DFT results

gallium(III) nitride, Rh dopant on a Ga site (Rh$_{Ga}$), charge -1, spin 3/2, about C3v symmetry, nucleus: Ga with 4 N at 1.95 to 1.97 Å, 5.16 Å from the atom with the most spin by DFT-HSE06 (remark: the isotropic part lacks core polarization) -> gallium-69 hyperfine parameter along the principal axis of weakest coupling -1.49 MHz, gallium-69 hyperfine parameter along the principal axis of second-strongest coupling -2.07 MHz, principal value of A(⁶⁹Ga) with the greatest magnitude -2.07 MHz